Simulation summary

* WFeNiIr [I-4m2]: r²SCAN resistivity times mean free path along worst axis 14.9 ×10⁻¹⁶ Ω m², spin polarisation of current -44 %
* Sc$_{5}$CBi$_{2}$Sb [No. 123]: r²SCAN resistivity times mean free path along worst axis 43.8 ×10⁻¹⁶ Ω m², spin polarisation of current 17 %